Computed values

Within PBEsol+DMFT, Au substituting for Ni (site 2 of 5) in TiNi12Sb3 (P4/mmm) (8.33% Au) is found to have a largest paramagnetic-state d-shell local moment at long times of 0.116 μB and a highest instantaneous on-site magnetic moment of the d electrons of 1.598 μB. Within PBEsol+DMFT, A-site-ordered perovskite CaMn3V4O12 is found to have a largest paramagnetic-state d-shell local moment at long times of 3.958 μB and a highest instantaneous on-site magnetic moment of the d electrons of 4.027 μB. Within PBEsol+DMFT, CaRuFeP2 (I-4m2) is found to have a largest paramagnetic-state d-shell local moment at long times of 0.165 μB and a highest instantaneous on-site magnetic moment of the d electrons of 1.681 μB. Li on the Mn site (Li_Mn) in Mn3Pt intermetallic (No. 221) (1 in 24) was studied in PBEsol+DMFT, where its largest paramagnetic-state d-shell local moment at long times equals 2.729 μB and its highest instantaneous on-site magnetic moment of the d electrons equals 3.146 μB. rubidium copper trichloride (RbCuCl3) (No. 139) was studied in PBEsol+DMFT, where its largest paramagnetic-state d-shell local moment at long times equals 0.031 μB and its highest instantaneous on-site magnetic moment of the d electrons equals 0.855 μB. The (110) surface of hafnium titanium vanadium nitride (HfTi2V2N5) (No. 139) (4.2 Å film) was studied in PBEsol+DMFT, where its largest paramagnetic-state d-shell local moment at long times equals 0.831 μB, its highest instantaneous on-site magnetic moment of the d electrons equals 1.920 μB and its quasi-particle mass in units of the bare band mass equals 1.961. Within PBEsol+DMFT, Co5Cu intermetallic (No. 187) is found to have a largest paramagnetic-state d-shell local moment at long times of 0.809 μB, a highest instantaneous on-site magnetic moment of the d electrons of 1.619 μB and a quasi-particle mass in units of the bare band mass of 2.159. Within PBEsol+DMFT, C on the O site (C_O) (next to 1 Cu) in distrontium cuprate (Sr2CuO3) (No. 71) (1 in 15) is found to have a largest paramagnetic-state d-shell local moment at long times of 0.098 μB and a highest instantaneous on-site magnetic moment of the d electrons of 0.684 μB. chromium titanium zirconium nitride (CrTi2ZrN4) (No. 139) was studied in PBEsol+DMFT, where its largest paramagnetic-state d-shell local moment at long times equals 2.658 μB and its highest instantaneous on-site magnetic moment of the d electrons equals 2.996 μB. iron indium selenide (FeIn2Se4) (No. 121) was studied in PBEsol+DMFT, where its largest paramagnetic-state d-shell local moment at long times equals 3.313 μB and its highest instantaneous on-site magnetic moment of the d electrons equals 3.389 μB. barium strontium vanadium oxide (BaSrVO4) (No. 63) was studied in PBEsol+DMFT, where its largest paramagnetic-state d-shell local moment at long times equals 0.727 μB, its highest instantaneous on-site magnetic moment of the d electrons equals 1.582 μB and its quasi-particle mass in units of the bare band mass equals 2.151. ordered Ta7W0.5Mo0.5 (No. 123) was studied in PBEsol+DMFT, where its largest paramagnetic-state d-shell local moment at long times equals 0.083 μB and its highest instantaneous on-site magnetic moment of the d electrons equals 1.739 μB.